{"formula": "Ta(HCl)(NH₂)Cl₂_ad on N-term. ε-TaN(10-11)", "xc": "rev-vdW-DF2", "remark": "some starts fell apart, so it may be short-lived", "shortest bond from adsorbate Ta to surface N [Å]": 2.20, "shortest bond from adsorbate Ta to surface Ta [Å]": 2.81, "shortest bond from adsorbate Cl to surface Ta [Å]": 2.53, "shortest bond from adsorbate N to surface Ta [Å]": 2.22, "longest Ta-Cl bond length within the adsorbate [Å]": 2.62, "Cl-H bond length within the adsorbate [Å]": 1.32}